First-principles data

[DFT-r2SCAN] rhombohedral BaZn₃ in R3̄m (remark: metallic, and in good metals electrons carry most of the heat): ratio of bulk modulus to shear modulus = 2.42, longitudinal elastic wave velocity (vl) = 3.44 km/s, shear-wave speed cs = 1.78 km/s, Debye sound velocity vD = 1.99 km/s, TD = 204 K, minimum lattice thermal conductivity = 0.46 W/(m K)
[DFT-r2SCAN] orthorhombic Fe₁₄ZnGe in Cmmm: (ρλ)_max (worst transport axis) = 16.9 ×10⁻¹⁶ Ω m², degree of spin polarization of the current = 62 %
[DFT-r2SCAN] Ca2In9Ga in P4/mmm: ε2^inter(3 eV) = 6.2, ε2^inter(5 eV) = 2.8
[DFT-HSE06] triclinic C₂₁H₁₄BrFO₂S in P1̄: theoretical minimum direct band gap = 3.30 eV, theoretical band gap with SOC = 3.30 eV
[DFT-r2SCAN] tetragonal CaCoIrSi₂ in I4̄m2: incompressibility = 135 GPa
[DFT-r2SCAN] orthorhombic SrCo₅P₃ in Cmcm: formation energy = -0.60 eV atom⁻¹
[r²SCAN+U] Ra2LaCu2CoO7 in Pmmm: formation energy = -2.09 eV atom⁻¹
[r²SCAN+rVV10] Tl5PaS5 in C2/m: electron DOS effective mass = 2.3 m_e, effective density of states at the conduction band edge at 300 K = 9e+19 cm⁻³, energy separation between the two lowest conduction bands = 0.23 eV, hole effective mass = 1.3 m_e, density-of-states mass md* for holes = 3.9 m_e, 300 K effective density of valence-band states NV = 1.9e+20 cm⁻³
[DFT-r2SCAN] SmRhZn in Pnma: σ_abs/V for a small spherical nanoparticle in water at λ = 400–700 nm = 13 μm²/μm³, σ_abs/V for a small spherical nanoparticle in water at λ = 700–1350 nm = 5.4 μm²/μm³
[DFT-r2SCAN] cubic LiMg₂Ag in Fm3̄m: ε2^inter(0.5 eV) = 30, ε2^inter(0.75 eV) = 22, ε2^inter(1 eV) = 7.5, ε2^inter(1.25 eV) = 3.9, ε2^inter(1.5 eV) = 2.4, ε2^inter(2 eV) = 1.2
[r²SCAN+U] β-VO(SO4) in Pnma: VB1–VB2 splitting in the spin channel of the VBM = 0.00 eV
[r²SCAN+rVV10] triclinic BaBi₂F₁₂ in P1̄: n(Ba 5p) per atom summed over filled states = 6.0, occupied Ba 5p band centre relative to the VBM = -8.17 eV, n(Bi 6s) per atom summed over filled states = 0.9, occupied Bi 6s band centre relative to the VBM = -7.44 eV, n(Bi 6p) per atom summed over filled states = 0.8, occupied Bi 6p band centre relative to the VBM = -3.07 eV
[r²SCAN+rVV10 shifted to the HSE06 gap] Cs2RbUSe4 in P2/m: long-wavelength refractive index = 2.23, optical permittivity ε_opt = 4.96, refractive index at a wavelength of 589 nm = 2.46, double refraction at long wavelengths = 0.247, birefringence value (Δn) at λ = 589 nm = 0.390, direct absorption edge (α = 1 μm⁻¹) = 1.88 eV
[r²SCAN+U+rVV10] tetragonal Rb₂CuBr₄ in P4/mmm: Vzz at the Rb nucleus = 1.26 ×10²¹ V/m², ηQ(Rb) = 0.76, magnitude of CQ(Rb) = 4.08 MHz, max. NQR freq. (Rb) = 2.23 MHz, Vzz at the Cu nucleus = -5.28 ×10²¹ V/m², ηQ(Cu) = 0.00
[DFT-r2SCAN] monoclinic Ti₈MoSi₂ in C2/m: σ_abs/V for a small spherical nanoparticle in water at λ = 400–700 nm = 13 μm²/μm³, σ_abs/V for a small spherical nanoparticle in water at λ = 700–1350 nm = 4.5 μm²/μm³
[DFT-r2SCAN] tetragonal Nb₅Mo₃ in P4/mmm: σ_abs/V for a small spherical nanoparticle in water at λ = 400–700 nm = 11 μm²/μm³, σ_abs/V for a small spherical nanoparticle in water at λ = 700–1350 nm = 4.0 μm²/μm³